Simulation summary

[ωB97M-V/SMD//B3LYP-D4 with no outer waters and a literature proton hydration energy] aqueous half-reaction [Cu(C6H5O7)(H2O)3]⁻ + e⁻ ⇌ [Cu(C6H5O7)(H2O)]²⁻ + 2 H2O, ligand, in any protonation state: citrate (remark: this method missed its lab check; the method's mean absolute error on like measurements is 0.49 V): standard reduction potential vs SHE = 0.10 V
[r2SCAN-D4/SMD//B3LYP-D4 with no outer waters and a literature proton hydration energy] aqueous half-reaction [Mn(NH3)6]³⁺ + e⁻ ⇌ [Mn(NH3)6]²⁺ (remark: the same calculation in ωB97M-V/SMD missed its lab check; the method's mean absolute error on like measurements is 0.26 V): standard reduction potential vs SHE = 0.50 V
[r2SCAN-D4/SMD//B3LYP-D4 with no outer waters] the aqueous half-reaction [Mn(OH)2(H2O)4]⁺ + H⁺ + e⁻ ⇌ [Mn(OH)(H2O)5]⁺ (remark: the same calculation in ωB97M-V/SMD missed its lab check; the method's mean absolute error on like measurements is 0.26 V): standard reduction potential vs SHE = 0.50 V
[PBE0-D3(BJ)/SMD//B3LYP-D4 with 12 explicit outer waters] the aqueous half-reaction [Ce(C2H5NO2)(OH)(H2O)5]³⁺ + H2O + e⁻ ⇌ [Ce(C2H4NO2)(H2O)7]²⁺, ligand, in any protonation state: glycinate (remark: the method's mean absolute error on like measurements is 0.19 V): standard reduction potential vs SHE = 1.62 V
[PBE0-D3(BJ)/SMD//B3LYP-D4 with 12 explicit outer waters] aqueous half-reaction [Cu(C2H8N2)2(H2O)]²⁺ + e⁻ ⇌ [Cu(C2H8N2)2]⁺ + H2O, ligand, in any protonation state: ethylenediamine (remark: the method's mean absolute error on like measurements is 0.19 V): standard reduction potential vs SHE = -0.46 V
[PBE0-D3(BJ)/SMD//B3LYP-D4 with 12 explicit outer waters] the aqueous half-reaction [VO2(OH)2]⁻ + H2O + H⁺ + e⁻ ⇌ [VO(OH)3(H2O)]⁻ (remark: the method's mean absolute error on like measurements is 0.19 V): standard reduction potential vs SHE = 0.40 V
[ωB97M-V/SMD//B3LYP-D4 with 12 explicit outer waters] aqueous half-reaction [Au(OH)2(H2O)2]⁺ + 2 H⁺ + 2 e⁻ ⇌ [Au(H2O)2]⁺ + 2 H2O (remark: the method's mean absolute error on like measurements is 0.19 V): standard reduction potential vs SHE = 1.32 V
[ωB97M-V/SMD//B3LYP-D4 with 12 explicit outer waters] aqueous half-reaction [Ni(H2O)6]³⁺ + e⁻ ⇌ [Ni(H2O)6]²⁺ (remark: the method's mean absolute error on like measurements is 0.19 V): standard reduction potential vs SHE = 2.82 V
[ωB97M-V/C-PCM//B3LYP-D4 with no outer waters] aqueous half-reaction [SeO4]²⁻ + 2 H⁺ + 2 e⁻ ⇌ [SeO3]²⁻ + H2O (remark: the same calculation in ωB97M-V/SMD missed its lab check): standard reduction potential vs SHE = 0.52 V
[r2SCAN-D4/SMD//B3LYP-D4 with no outer waters and a literature proton hydration energy] the aqueous half-reaction [SnF(OH)3(H2O)2] + 2 e⁻ ⇌ [SnF(OH)3]²⁻ + 2 H2O (remark: the same calculation in ωB97M-V/SMD missed its lab check; the method's mean absolute error on like measurements is 0.26 V): standard reduction potential vs SHE = -0.66 V
[PBE0-D3(BJ)/SMD//B3LYP-D4 with no outer waters and a literature proton hydration energy] the aqueous half-reaction [MoCl5(H2O)] + e⁻ ⇌ [MoCl5(H2O)]⁻ (remark: the same calculation in ωB97M-V/SMD missed its lab check; the method's mean absolute error on like measurements is 0.38 V): standard reduction potential vs SHE = 1.56 V
[DLPNO-CCSD(T)/CBS//B3LYP-D4 plus ωB97M-V/SMD solvation with no outer waters] the aqueous half-reaction [AsO3(OH)]²⁻ + 2 H⁺ + 2 e⁻ ⇌ [AsO2(OH)]²⁻ + H2O (remark: the same calculation in ωB97M-V/SMD missed its lab check; the method's mean absolute error on like measurements is 0.29 V): standard reduction potential vs SHE = 0.12 V
[LC-ωPBE-D3(BJ)/SMD//B3LYP-D4 with no outer waters] aqueous half-reaction [Pt(OH)6]²⁻ + 2 H⁺ + 2 e⁻ ⇌ [Pt(OH)4]²⁻ + 2 H2O (remark: the same calculation in ωB97M-V/SMD missed its lab check; the method's mean absolute error on like measurements is 0.44 V): standard reduction potential vs SHE = 0.82 V
[ωB97M-V/C-PCM//B3LYP-D4 with no outer waters and a literature proton hydration energy] aqueous half-reaction [CoCl3(H2O)3] + e⁻ ⇌ [CoCl3(H2O)3]⁻ (remark: the same calculation in ωB97M-V/SMD missed its lab check): standard reduction potential vs SHE = 2.19 V
[LC-ωPBE-D3(BJ)/SMD//B3LYP-D4 with no outer waters and a literature proton hydration energy] aqueous half-reaction [Ru(H2O)6]³⁺ + e⁻ ⇌ [Ru(H2O)6]²⁺ (remark: the same calculation in ωB97M-V/SMD missed its lab check; the method's mean absolute error on like measurements is 0.44 V): standard reduction potential vs SHE = 0.80 V
[r2SCAN-D4/SMD//B3LYP-D4 with 12 explicit outer waters] the aqueous half-reaction [Mn(HO2)2(H2O2)(OH)(H2O)2] + e⁻ ⇌ [Mn(HO2)3(H2O)3]⁻, ligand, in any protonation state: peroxide (remark: the method's mean absolute error on like measurements is 0.30 V): standard reduction potential vs SHE = -0.37 V
[r2SCAN-D4/SMD//B3LYP-D4 with 12 explicit outer waters] aqueous half-reaction [CuO(H2O)4]⁺ + H2O + H⁺ + e⁻ ⇌ [Cu(OH)(H2O)5]⁺ (remark: the method's mean absolute error on like measurements is 0.30 V): standard reduction potential vs SHE = 2.31 V
[ωB97M-V/C-PCM//B3LYP-D4 with no outer waters and a literature proton hydration energy] aqueous half-reaction [Cu(N2H4)(H2O)5]²⁺ + e⁻ ⇌ [Cu(N2H4)(H2O)2]⁺ + 3 H2O, ligand, in any protonation state: hydrazine (remark: the same calculation in ωB97M-V/SMD missed its lab check): standard reduction potential vs SHE = 0.74 V
[r2SCAN-D4/SMD//B3LYP-D4 with no outer waters and a literature proton hydration energy] aqueous half-reaction [Fe(C6H5O7)(H2O)3] + e⁻ ⇌ [Fe(C6H5O7)(H2O)3]⁻, ligand, in any protonation state: citrate (remark: the same calculation in ωB97M-V/SMD missed its lab check; the method's mean absolute error on like measurements is 0.26 V): standard reduction potential vs SHE = -0.12 V
[DLPNO-CCSD(T)/CBS//B3LYP-D4 plus ωB97M-V/SMD solvation with no outer waters] aqueous half-reaction [Sn(C2O4)(OH)4]²⁻ + 2 H⁺ + 2 e⁻ ⇌ [Sn(C2O4)(OH)2]²⁻ + 2 H2O, ligand, in any protonation state: oxalate (remark: the same calculation in ωB97M-V/SMD missed its lab check; the method's mean absolute error on like measurements is 0.29 V): standard reduction potential vs SHE = -0.02 V
[PBE0-D3(BJ)/SMD//B3LYP-D4 with 12 explicit outer waters] aqueous half-reaction [AsO(OH)3] + 2 H⁺ + 2 e⁻ ⇌ [As(OH)3] + H2O (remark: the method's mean absolute error on like measurements is 0.19 V; a structure keeps a stray imaginary mode): standard reduction potential vs SHE = 0.42 V
[ωB97M-V/SMD//B3LYP-D4 with no outer waters] the aqueous half-reaction [SbOF2(OH)3]²⁻ + 2 H⁺ + 2 e⁻ ⇌ [SbF2(OH)3]²⁻ + H2O (remark: this method missed its lab check; the method's mean absolute error on like measurements is 0.49 V): standard reduction potential vs SHE = 0.43 V
[r2SCAN-D4/SMD//B3LYP-D4 with 12 explicit outer waters] the aqueous half-reaction [Cu(NO3)(H2O)5]⁺ + e⁻ ⇌ [Cu(NO3)(H2O)3] + 2 H2O, ligand, in any protonation state: nitrate (remark: the method's mean absolute error on like measurements is 0.30 V): standard reduction potential vs SHE = 0.07 V
[ωB97M-V/C-PCM//B3LYP-D4 with no outer waters and a literature proton hydration energy] aqueous half-reaction [Fe(OH)(H2O)5]²⁺ + e⁻ ⇌ [Fe(OH)(H2O)5]⁺ (remark: the same calculation in ωB97M-V/SMD missed its lab check): standard reduction potential vs SHE = 1.29 V
[ωB97M-V/C-PCM//B3LYP-D4 with no outer waters and a literature proton hydration energy] the aqueous half-reaction [SnCl(H2O)5]³⁺ + 2 e⁻ ⇌ [SnCl(H2O)3]⁺ + 2 H2O (remark: the same calculation in ωB97M-V/SMD missed its lab check): standard reduction potential vs SHE = 1.69 V
[PBE0-D3(BJ)/SMD//B3LYP-D4 with 12 explicit outer waters] aqueous half-reaction [Cu(NH3)2(H2O)4]²⁺ + e⁻ ⇌ [Cu(NH3)2]⁺ + 4 H2O (remark: the method's mean absolute error on like measurements is 0.19 V): standard reduction potential vs SHE = 0.33 V
[ωB97M-V/SMD//B3LYP-D4 with no outer waters and a literature proton hydration energy] aqueous half-reaction [Cu(OH)3(H2O)] + e⁻ ⇌ [Cu(OH)3(H2O)]⁻ (remark: this method missed its lab check; the method's mean absolute error on like measurements is 0.49 V): standard reduction potential vs SHE = 1.53 V
[r2SCAN-D4/SMD//B3LYP-D4 with no outer waters and a literature proton hydration energy] aqueous half-reaction [RuO4] + e⁻ ⇌ [RuO4]⁻ (remark: the same calculation in ωB97M-V/SMD missed its lab check; the method's mean absolute error on like measurements is 0.26 V): standard reduction potential vs SHE = 0.77 V
[ωB97M-V/SMD//B3LYP-D4 with 12 explicit outer waters] aqueous half-reaction [Sn(OH)2(H2O)4]²⁺ + 2 e⁻ ⇌ [Sn(OH)2(H2O)] + 3 H2O (remark: the method's mean absolute error on like measurements is 0.19 V): standard reduction potential vs SHE = -0.07 V
[ωB97M-V/SMD//B3LYP-D4 with no outer waters and a literature proton hydration energy] aqueous half-reaction [SnCl3(OH)(H2O)2] + 2 e⁻ ⇌ [SnCl3(OH)]²⁻ + 2 H2O (remark: this method missed its lab check; the method's mean absolute error on like measurements is 0.49 V): standard reduction potential vs SHE = 0.10 V
[ωB97M-V/C-PCM//B3LYP-D4 with no outer waters and a literature proton hydration energy] aqueous half-reaction [Cu(C2O4)(H2O)4] + e⁻ ⇌ [Cu(C2O4)(H2O)]⁻ + 3 H2O, ligand, in any protonation state: oxalate (remark: the same calculation in ωB97M-V/SMD missed its lab check): standard reduction potential vs SHE = 0.20 V
[PBE0-D3(BJ)/SMD//B3LYP-D4 with no outer waters and a literature proton hydration energy] aqueous half-reaction [Cu(C10H12N2O8)]²⁻ + H2O + e⁻ ⇌ [Cu(C10H12N2O8)(H2O)]³⁻, ligand, in any protonation state: ethylenediaminetetraacetate (remark: the same calculation in ωB97M-V/SMD missed its lab check; the method's mean absolute error on like measurements is 0.38 V): standard reduction potential vs SHE = -1.01 V